1. W4Ge3Si5 in Amm2, Al substituting for Si (next to 3 Ge, 2 Si and 5 W), 5% Al: r²SCAN density of states within about 0.4 eV of the Fermi level 0.182 states/eV per atom
2. 4Hb-tantalum disulfide, vanadium on the tantalum site (site 1 of 2), sublattice concentration 1/12: rVV10 density of states within about 0.4 eV of the Fermi level 0.550 states/eV per atom, spin polarisation near the Fermi level 5.45 %, largest spin moment on one atom 1.305 μB
3. Ti4PbSiN2 in P2/m: r2SCAN+rVV10 (remark: doubtful: the cells may differ in a second way, such as a distortion that only some of them made, so their differences needn't come from the stated change) density of states within about 0.4 eV of the Fermi level 0.534 states/eV per atom, energy of mixing from Ti2PbN and Ti2SiN in the R-3m structure 42.88 meV/atom
4. Zr8N2O3 in C2/m: SOGGA density of states within about 0.4 eV of the Fermi level 0.463 states/eV per atom
5. Nb3Mo3SnGe in R3, #146, point defect N(i)^{×}, 32-atom simulation cell: r²SCAN density of states within about 0.4 eV of the Fermi level 0.430 states/eV per atom
6. La2FeIn8 in P4/mmm, Y substituting for La, 1 in 8: r2SCAN+rVV10 (remark: not the ground state) density of states within about 0.4 eV of the Fermi level 0.477 states/eV per atom, spin polarisation near the Fermi level -13.17 %, net spin moment of the cell 9.462 μB, largest spin moment on one atom 2.610 μB
7. Sc2Pd2Ga in Immm, neutral Ga interstitial, 30-atom cell: HSE06 density of states within about 0.4 eV of the Fermi level 0.456 states/eV per atom
8. WRu3Si2 in P4/mmm, #123: PBEsol density of states within about 0.4 eV of the Fermi level 0.426 states/eV per atom
9. TaPd5Al in P4/mmm: r²SCAN density of states within about 0.4 eV of the Fermi level 0.440 states/eV per atom
10. HfRhAs in Pnma: LDA density of states within about 0.4 eV of the Fermi level 0.270 states/eV per atom
11. CaPt4Ag in F-43m, In substituting for Ag, 1 in 8: mBEEF (remark: doubtful) density of states within about 0.4 eV of the Fermi level 0.491 states/eV per atom
12. Ag5Zn2Ga4 in P-1, #2, point defect V(Ag)^{×} (site 2 of 3), 33-atom simulation cell: PBEsol density of states within about 0.4 eV of the Fermi level 0.274 states/eV per atom
13. Ag10In3SnSb2 in Pm, #6, point defect V(In)^{×} (next to 12 Ag), 32-atom simulation cell: vdW-DF-cx (remark: doubtful: a label or description may not fit the structure that was computed) density of states within about 0.4 eV of the Fermi level 0.326 states/eV per atom
14. Au5Cu3 in P4/mmm, #123: optB88-vdW density of states within about 0.4 eV of the Fermi level 0.296 states/eV per atom
15. Au6Cu5 in Immm, #71: LDA density of states within about 0.4 eV of the Fermi level 0.279 states/eV per atom
16. CaCo2SiP in I4mm, #107, point defect Rh(Co), sublattice concentration 1/10: r2SCAN+rVV10 density of states within about 0.4 eV of the Fermi level 0.541 states/eV per atom